With DFT (r2SCAN), we obtain for the point defect H<sub>i</sub> in ZnNiAs in P4/nmm, tetragonal a binding energy of a single interstitial H atom of -0.96 eV, an excess volume of the cell with one added H atom over the pristine cell of 4.6 Å^3 and a change in total magnetization of the cell upon insertion of one H atom of 0.00 Bohr magnetons. Calculations on the point defect H<sub>i</sub> in AlCuFe<sub>6</sub>C in F-43m, cubic with DFT (r2SCAN) yield a binding energy of a single interstitial H atom of -0.15 eV, an excess volume of the cell with one added H atom over the pristine cell of 2.1 Å^3, a change in total magnetization of the cell upon insertion of one H atom of -0.53 Bohr magnetons and a net moment loss −ΔM on addition of one H atom of 0.53 Bohr magnetons. With DFT (r2SCAN), we obtain for the point defect H<sub>i</sub> in Al<sub>3</sub>ScN<sub>4</sub> in Cm, monoclinic a binding energy of a single interstitial H atom of -2.35 eV, an excess volume of the cell with one added H atom over the pristine cell of 3.3 Å^3 and a change in total magnetization of the cell upon insertion of one H atom of 1 Bohr magnetons. Calculations on the point defect H<sub>i</sub> in Al<sub>8</sub>Nb<sub>3</sub>Ti in P4/mmm, tetragonal with DFT (r2SCAN) yield a binding energy of a single interstitial H atom of 0.97 eV, an excess volume of the cell with one added H atom over the pristine cell of 1.0 Å^3 and a change in total magnetization of the cell upon insertion of one H atom of 0.44 Bohr magnetons.